{"compound": "amorphous SiO2 surface with an OH density of 4.1 nm⁻²", "system": "reaction O-[C5H13O2Si]* + HfCp2Me2 → O-Hf(C5H5)2Me* + [C5H13O2Si]Me (HfCp2Me2 = bis(cyclopentadienyl)dimethylhafnium) at a full inhibitor layer of trimethoxy(propyl)silane (bound by Si(nPr)(OMe)3 + H* → SiC5H13O2* + CH4O; 2.8 per nm²), 1.45 nm² supercell, gas pressure 10 Pa", "method": "transition-state theory on HSE06-D3(BJ)//r²SCAN+rVV10", "remark": "not checked against measurements; from a constrained structure, not a true saddle; one patch of a glass that a learned potential made; the slab has a lower form; with estimated vibrations", "Arrhenius activation energy of the reaction from the adsorbed state at 250 °C [eV]": 3.43, "log k (base 10, k in s⁻¹) for the surface reaction from the adsorbed state at 250 °C": -20.9, "log10 of the reaction probability per impingement at T = 250 °C": -33.7}